[HSE06 hybrid DFT] BaTiO3 (space group C2221), Se substituting for O (site 3 of 5), 1 in 18 (remark: doubtful: it includes the strain energy of another functional's geometry): energy of substitution = 4.4 eV
[AM05] magnesium iron fluoride (MgFeF4) (space group C2/c), point defect O(F) (next to 1 Fe and 2 Mg), 1 in 16 (remark: doubtful: it includes the strain energy of another functional's geometry): energy of substitution = 0.9 eV